Calculated properties

According to optB88-vdW//rev-vdW-DF2, the reaction Rh(acac)(cod)* + O* → Rh(cod)* + CH3C(O)2CHC(CH3)O* on Rh(211) precovered with 7.9 O per nm² (1.78 nm² cell, acac: acetylacetonate, cod: 1,5-cyclooctadiene) (remark: the same calculation in rev-vdW-DF2 missed its lab check on clean surfaces' barriers; the surface itself rearranges; the layer rearranges into a higher form than its reference, and a lower one may exist; only an estimate, as no saddle converged) has an Ea relative to separately adsorbed reactants of 1.81 eV. At the RPBE//rev-vdW-DF2 level, the Ir(100) surface step *Ir(acac)2 + *O → *Ir(CH3C(O)CHC(CH2)O)(acac) + *OH (acac: acetylacetonate) (remark: the barrier may be too low, as DFT didn't follow the whole path; the barrier may be far too high, as the path may not begin at the reactant's lowest pose) shows an Ea relative to separately adsorbed reactants of 1.36 eV.